Computed values

Mo(PF<sub>3</sub>)<sub>6</sub>* → Mo(PF<sub>3</sub>)<sub>5</sub>* + PF<sub>3</sub>* on Si-terminated Mo<sub>3</sub>Si(110)
functional: rev-vdW-DF2
Mo-P distance in the transition state (breaking bond): 3.81 Å
magnitude of the transition state's imaginary frequency (rigid slab): 30 cm-1
net Bader charge on the adsorbate in the transition state: -0.27 e
zero-point correction to the forward barrier: -0.05 eV